Simulation summary

| Crystal | Symmetry | Case | Theory | Remark | Result |
|---|---|---|---|---|---|
| β-quartz silica | - | valence-band holes | r2SCAN+SOC | - | Seebeck coefficient at 300 K and a carrier concentration of 1e+18 cm⁻³ 787 μV/K; Seebeck coefficient at 300 K and a carrier concentration of 1e+19 cm⁻³ 589 μV/K; Seebeck coefficient at 300 K and a carrier concentration of 1e+20 cm⁻³ 392 μV/K; Seebeck coefficient at 300 K and a carrier concentration of 1e+21 cm⁻³ 204 μV/K |
| K3HSe2O8 (tripotassium hydrogen diselenate) | C2/c | electrons as charge carriers | r2SCAN+SOC | - | Seebeck coefficient at 300 K and a carrier concentration of 1e+18 cm⁻³ -428 μV/K; Seebeck coefficient at 300 K and a carrier concentration of 1e+19 cm⁻³ -235 μV/K; Seebeck coefficient at 300 K and a carrier concentration of 1e+20 cm⁻³ -80 μV/K |
| tetragonal strontium stannate | I4/mcm | valence-band holes | HSE06+SOC | - | Seebeck coefficient at 300 K and a carrier concentration of 1e+18 cm⁻³ 741 μV/K; Seebeck coefficient at 300 K and a carrier concentration of 1e+19 cm⁻³ 543 μV/K; Seebeck coefficient at 300 K and a carrier concentration of 1e+20 cm⁻³ 345 μV/K; Seebeck coefficient at 300 K and a carrier concentration of 1e+21 cm⁻³ 155 μV/K |
| strontium tin sulfide (Sr2SnS4) | Ama2 | valence-band holes | r2SCAN+SOC | - | Seebeck coefficient at 300 K and a carrier concentration of 1e+18 cm⁻³ 675 μV/K; Seebeck coefficient at 300 K and a carrier concentration of 1e+19 cm⁻³ 477 μV/K; Seebeck coefficient at 300 K and a carrier concentration of 1e+20 cm⁻³ 282 μV/K; Seebeck coefficient at 300 K and a carrier concentration of 1e+21 cm⁻³ 101 μV/K |
| Ta2La3N5Se2 | I4/mmm | valence-band holes | HSE06+SOC | - | Seebeck coefficient at 300 K and a carrier concentration of 1e+18 cm⁻³ 434 μV/K; Seebeck coefficient at 300 K and a carrier concentration of 1e+19 cm⁻³ 246 μV/K; Seebeck coefficient at 300 K and a carrier concentration of 1e+20 cm⁻³ 103 μV/K; Seebeck coefficient at 300 K and a carrier concentration of 1e+21 cm⁻³ 30 μV/K |
| KMnO4 (potassium permanganate) | Pnma | valence-band holes | HSE06+SOC | The holes are so heavy that they may hop rather than move in bands, which the calculation assumes | Seebeck coefficient at 300 K and a carrier concentration of 1e+18 cm⁻³ 739 μV/K; Seebeck coefficient at 300 K and a carrier concentration of 1e+19 cm⁻³ 541 μV/K; Seebeck coefficient at 300 K and a carrier concentration of 1e+20 cm⁻³ 343 μV/K; Seebeck coefficient at 300 K and a carrier concentration of 1e+21 cm⁻³ 150 μV/K |
| AuAsTe | Pca21 | valence-band holes | r2SCAN+SOC | The undoped crystal's own electrons and holes change the coefficient by 10 μV/K or more up to 10¹⁸ per cm³ at 600 K and up to 10¹⁹ at 900 K, and the second set's often at heavier doping and lower temperature too. Those values, of which some even have their sign reversed, hang on the gap, and on giving electrons and holes the same relaxation time. r2SCAN usually makes a gap too narrow. HSE06 gives these bands a gap of 0.72 eV | Seebeck coefficient at 300 K and a carrier concentration of 1e+18 cm⁻³ 532 μV/K; Seebeck coefficient at 300 K and a carrier concentration of 1e+19 cm⁻³ 338 μV/K; Seebeck coefficient at 300 K and a carrier concentration of 1e+20 cm⁻³ 163 μV/K; Seebeck coefficient at 300 K and a carrier concentration of 1e+21 cm⁻³ 48 μV/K |
| sodium dysprosium selenide (NaDySe2) | R-3m | valence-band holes | r2SCAN+SOC | - | Seebeck coefficient at 300 K and a carrier concentration of 1e+18 cm⁻³ 456 μV/K; Seebeck coefficient at 300 K and a carrier concentration of 1e+19 cm⁻³ 266 μV/K; Seebeck coefficient at 300 K and a carrier concentration of 1e+20 cm⁻³ 127 μV/K; Seebeck coefficient at 300 K and a carrier concentration of 1e+21 cm⁻³ 45 μV/K |
| YbPo | Fm-3m | holes | r2SCAN+SOC | The undoped crystal's own electrons and holes change the coefficient by 10 μV/K or more up to 10²¹ per cm³ at 300 K, up to 10²¹ at 600 K and up to 10²¹ at 900 K, and the second set's often at heavier doping and lower temperature too. Those values, of which some even have their sign reversed, hang on the overlap, and on giving electrons and holes the same relaxation time. r2SCAN can close a real gap. HSE06 gives these bands a gap of 0.45 eV; The holes are so heavy that they may hop rather than move in bands, which the calculation assumes | Seebeck coefficient at 300 K and a carrier concentration of 1e+18 cm⁻³ -72 μV/K; Seebeck coefficient at 300 K and a carrier concentration of 1e+19 cm⁻³ -73 μV/K; Seebeck coefficient at 300 K and a carrier concentration of 1e+20 cm⁻³ -74 μV/K; Seebeck coefficient at 300 K and a carrier concentration of 1e+21 cm⁻³ -79 μV/K |
| KH4F5 | I41/a | electrons as charge carriers | r2SCAN+SOC | - | Seebeck coefficient at 300 K and a carrier concentration of 1e+18 cm⁻³ -436 μV/K; Seebeck coefficient at 300 K and a carrier concentration of 1e+19 cm⁻³ -242 μV/K; Seebeck coefficient at 300 K and a carrier concentration of 1e+20 cm⁻³ -85 μV/K |
| Ba2Se3S | P1 | valence-band holes | r2SCAN+SOC | The undoped crystal's own electrons and holes change the coefficient by 10 μV/K or more up to 10¹⁹ per cm³ at 900 K, and the second set's often at heavier doping and lower temperature too. Those values, of which some even have their sign reversed, hang on the gap, and on giving electrons and holes the same relaxation time. r2SCAN usually makes a gap too narrow. HSE06 gives these bands a gap of 1.67 eV | Seebeck coefficient at 300 K and a carrier concentration of 1e+18 cm⁻³ 586 μV/K; Seebeck coefficient at 300 K and a carrier concentration of 1e+19 cm⁻³ 388 μV/K; Seebeck coefficient at 300 K and a carrier concentration of 1e+20 cm⁻³ 197 μV/K; Seebeck coefficient at 300 K and a carrier concentration of 1e+21 cm⁻³ 49 μV/K |
| AgIn5S8 | F-43m | electrons | HSE06+SOC | - | Seebeck coefficient at 300 K and a carrier concentration of 1e+18 cm⁻³ -238 μV/K; Seebeck coefficient at 300 K and a carrier concentration of 1e+19 cm⁻³ -84 μV/K; Seebeck coefficient at 300 K and a carrier concentration of 1e+20 cm⁻³ -23 μV/K |
| La3YO6 | Ia-3 | electrons | r2SCAN+SOC | - | Seebeck coefficient at 300 K and a carrier concentration of 1e+18 cm⁻³ -440 μV/K; Seebeck coefficient at 300 K and a carrier concentration of 1e+19 cm⁻³ -247 μV/K; Seebeck coefficient at 300 K and a carrier concentration of 1e+20 cm⁻³ -87 μV/K; Seebeck coefficient at 300 K and a carrier concentration of 1e+21 cm⁻³ -25 μV/K |
| RbLaO2 | R-3m | holes | HSE06+SOC | - | Seebeck coefficient at 300 K and a carrier concentration of 1e+18 cm⁻³ 677 μV/K; Seebeck coefficient at 300 K and a carrier concentration of 1e+19 cm⁻³ 480 μV/K; Seebeck coefficient at 300 K and a carrier concentration of 1e+20 cm⁻³ 291 μV/K; Seebeck coefficient at 300 K and a carrier concentration of 1e+21 cm⁻³ 146 μV/K |
| NaAlSe2 | I4/mcm | electrons | r2SCAN+SOC | - | Seebeck coefficient at 300 K and a carrier concentration of 1e+18 cm⁻³ -298 μV/K; Seebeck coefficient at 300 K and a carrier concentration of 1e+19 cm⁻³ -124 μV/K; Seebeck coefficient at 300 K and a carrier concentration of 1e+20 cm⁻³ -32 μV/K |
| triclinic WO3 | P-1 | holes | HSE06+SOC | - | Seebeck coefficient at 300 K and a carrier concentration of 1e+18 cm⁻³ 723 μV/K; Seebeck coefficient at 300 K and a carrier concentration of 1e+19 cm⁻³ 525 μV/K; Seebeck coefficient at 300 K and a carrier concentration of 1e+20 cm⁻³ 328 μV/K; Seebeck coefficient at 300 K and a carrier concentration of 1e+21 cm⁻³ 142 μV/K |